RPBE//rev-vdW-DF2 run on the reaction CH3NC(CH3)NCH* + O* → CH3NC(CH3)NC* + OH* on Rh(111) finished: transition-state energy relative to the separately adsorbed reactants = 1.51 eV
RPBE//rev-vdW-DF2 run on the reaction Ir(acac)2* + O* → Ir(CH3C(O)CC(CH3)O)(acac)* + OH* on Ir(111), acac: acetylacetonate (remark: the barrier may be too low, as DFT didn't follow the whole path) finished: transition-state energy relative to the separately adsorbed reactants = 1.84 eV
optB88-vdW//rev-vdW-DF2 run on the reaction H2O* + I* → HI* + OH* on Mo(321) (remark: the same calculation in rev-vdW-DF2 missed its lab check) finished: transition-state energy relative to the separately adsorbed reactants = 0.87 eV
RPBE//rev-vdW-DF2 run on elementary step cyclo[C(CH)CCCCHCH]* + O* -> cyclo[C(C)CCCCHCH]* + OH* on the Ru(10-15) surface finished: transition-state energy relative to the separately adsorbed reactants = 1.77 eV
rev-vdW-DF2 run on *TiCl4 + *AlCl3 → *AlCl4 + *TiCl3 on Al-terminated Al3Ti(110) (remark: this method missed its lab check; the program warned about an electronic state; close to its periodic image, so may depend on the cell's size; only an estimate, as no saddle converged) finished: transition-state energy relative to the separately adsorbed reactants = 1.26 eV
optB88-vdW//rev-vdW-DF2 run on reaction Cu(P(CH3)3)(acac)* + H* → Cu(P(CH3)3)* + Hacac* on Cu(111), Hacac: acetylacetone (enol), acac: acetylacetonate (remark: the same calculation in rev-vdW-DF2 missed its lab check; the path may rise further; only an estimate, as no saddle converged) finished: transition-state energy relative to the separately adsorbed reactants = 0.95 eV
RPBE//rev-vdW-DF2 run on formation of TiI* and HI* from TiI2* and H* on Al-terminated γ-TiAl(110) (remark: may include the slab's own magnetism; only an estimate, as no saddle converged) finished: transition-state energy relative to the separately adsorbed reactants = 2.22 eV
RPBE//rev-vdW-DF2 run on *CH3C(O)NCH2 + *O → *CH3C(O)NCH + *OH on Ni(111) finished: transition-state energy relative to the separately adsorbed reactants = 1.45 eV
r2SCAN+rVV10//rev-vdW-DF2 run on the reaction WOF4* + AlH3* → AlH3F* + WOF3* on W(110) (remark: the same calculation in rev-vdW-DF2 missed its lab check) finished: transition-state energy relative to the separately adsorbed reactants = 0.39 eV
rev-vdW-DF2 run on surface reaction RhHCl2* + H* ⟶ RhCl2* + H2* on the Al/Rh-terminated RhAl(110) slab (remark: this method missed its lab check) finished: transition-state energy relative to the separately adsorbed reactants = 0.74 eV
optB88-vdW//rev-vdW-DF2 run on reaction AlI3* + CoCl2* → AlClI3* + CoCl* on the Al/Co-terminated CoAl(110) surface (remark: the same calculation in rev-vdW-DF2 missed its lab check; an adsorbate has partly split; close to its periodic image, so may depend on the cell's size; only an estimate, as no saddle converged) finished: transition-state energy relative to the separately adsorbed reactants = 0.46 eV
optB88-vdW//rev-vdW-DF2 run on reaction between adsorbed NH2 and one oxygen adatom giving surface-bound NH and OH on the Si-terminated (011) face of MnP-structured RhSi (axes chosen so that b < a < c) (remark: the same calculation in rev-vdW-DF2 missed its lab check; the top lies below the separated reactants or products) finished: transition-state energy relative to the separately adsorbed reactants = 0.18 eV